Simulation summary

According to DFT-r2SCAN, half-Heusler CoGeV has a max. polar LO freq. of 378 cm⁻¹.
At the DFT-r2SCAN level, SrGa2As2 (P2/m) shows a max. polar LO freq. of 281 cm⁻¹.
At the DFT-r2SCAN level, potassium octahydrotriborate (P21/m) shows a max. polar LO freq. of 2561 cm⁻¹.
According to DFT-r2SCAN, iridium(III) selenide (R-3c) has a max. polar LO freq. of 268 cm⁻¹.
According to r2SCAN and r2SCAN+rVV10, lanthanum oxynitrate (Pcca) has a max. polar LO freq. of 1635 cm⁻¹.
According to r2SCAN and r2SCAN+rVV10, O6Pt2Sn (C2/m) has a max. polar LO freq. of 644 cm⁻¹.
According to DFT-r2SCAN, B2S6SnSr (R-3) has a max. polar LO freq. of 873 cm⁻¹.
At the r2SCAN+U and HSE06 level, Fe3O10P2 (P21/c) shows a max. polar LO freq. of 1247 cm⁻¹.